Simulation summary

With DFT (r2SCAN), we obtain for a CaRh₂Si₂(100) slab in I4/mmm (4.0 Å film) a work function of 4.09 eV.
Calculations on a Sr₆AlSb₂(10-10) slab in P-62m (14.9 Å film) with DFT-PBEsol yield a work function of 2.59 eV.
With DFT (r2SCAN), we obtain for the (100) surface of La2Ni2In in P4/mbm (11.3 Å film) a work function of 2.58 eV.
With SG4, we obtain for a Ti₂In₂N(11-20) slab in R-3m (10.9 Å film) a work function of 3.62 eV.
With TM, we obtain for an YPo(001) slab in Fm-3m (15.6 Å film) a work function of 3.30 eV.
With DFT (r2SCAN), we obtain for the (100) surface of Rh3GeBi2 in Cmc21 (11.6 Å film) a work function of 4.34 eV.
Calculations on an Ag₂AuIn(11-20) slab in P3m1 (9.0 Å film) with DFT (r2SCAN) yield a work function of 4.24 eV.
With r²SCAN+SOC, we obtain for an Y₂Pd₂In(100) slab in P4/mbm (15.3 Å film) a work function of 3.23 eV.